DFT results

With r2SCAN+rVV10, we obtain for an antiparallel bilayer of H-WTe2 on SnS2 in AbC BaB stacking (sites lettered from the bottom, anions in capitals, strained to a common lattice) (remark: not checked against measurements; rough, as the gap is nearly or fully closed) an energy relative to AbC AcA stacking of 25.29 meV per unit cell, an interlayer spacing between the facing atomic planes of 3.395 Å, an electrostatic potential step (vacuum above minus below) of 188.4 mV, an interlayer shear mode of rigid layers of 12.2 cm-1, an interlayer breathing mode of rigid layers of 25.9 cm-1 and an electron transfer from the lower layer to the upper of -6.06 ×10¹² cm⁻².